Calculated properties

CHGNet 0.3.0 (machine-learned potential) predicts that B1 Fe1 [No. 62] (-3% [100] uniaxial strain) has a strain energy per atom of 2.716 meV/atom and a uniaxial stress (tension positive) of -3.519 GPa. PBEsol gives ordered Sn₀.₅Si₀.₅O₂ [No. 31] (+1.5% biaxial strain parallel to (100)) a strain energy per atom of 5.013 meV/atom and an average of the two in-plane principal stresses (tension taken as positive) of 5.658 GPa.